DFT results

Q: What does ωB97M-V/SMD//B3LYP-D4 with no outer waters give for [Ru(C7H4O3)(H2O)4]+ in aqueous media (octahedral, doublet, ligand bound by 1 carboxyl O and 1 phenolic O; ligand, in any protonation state: salicylate)?
A: The Wiberg bond order from Ru to the ligand's phenolic O is 0.66, the WBI(Ru–O_carboxyl) is 0.49, the lowest Ru–O(H2O) WBI is 0.28 and the greatest Ru–O_w Wiberg index among the water ligands is 0.34.

Task: estimate the ωB97M-V/SMD//B3LYP-D4 with no outer waters result for aqueous [Ru(C6H4O2)(H2O)4] (octahedral, singlet, ligand bound by 2 phenolic O; ligand, in any protonation state: catecholate).
Answer: Wiberg bond order from Ru to the ligand's phenolic O 0.42, lowest Ru–O(H2O) WBI 0.23 and greatest Ru–O_w Wiberg index among the water ligands 0.28